Calculated properties

optB86b-vdW on r²SCAN geometries run on AlRh (Pm-3m), Cd diffusion via vacancies, substitutional on the Al site, paired with V_Al (remark: the same calculation in r2SCAN missed its lab check) finished: E_a for diffusion at constant c_v = 2.10 eV
PBEsol on r²SCAN geometries run on ZrB2 (P6/mmm), Mn diffusion via vacancies, substitutional on the Zr site, paired with V_Zr (remark: the same calculation in r2SCAN missed its lab check; may not be converged with the cell's size) finished: E_a for diffusion at constant c_v = 5.02 eV
optB86b-vdW on r²SCAN geometries run on Ni2Al3 (P-3m1), Li migration by the vacancy mechanism, on Ni's site, paired with a vacancy of Ni (remark: the same calculation in r2SCAN missed its lab check; the whole cell distorts, so it may depend on the cell's size) finished: E_a for diffusion at constant c_v = 2.33 eV
optB86b-vdW on r²SCAN geometries run on TiSi (Pnma), Co diffusion via vacancies, substituting for Si, with an Si vacancy partner, cell setting b < c < a (remark: the same calculation in r2SCAN missed its lab check) finished: E_a for diffusion at constant c_v = 2.38 eV